Calculated properties

With r2SCAN + T-matrix, we obtain for Mn on C's site in 4H-SiC (P63mc) (4H polytype, quasi-cubic (k) C site, charge +2, 3 unpaired electrons, Mn relaxed off the site, like an interstitial beside a vacancy) (remark: not checked against measurements; the defect's scattering is probably a little low; a charged defect's resonance can depend on the cell's size; leaves out scattering by the defect's spin or reorientation) a lowest-lying phonon scattering resonance frequency, phase-shift derived, sharp or broad of 4.0 THz.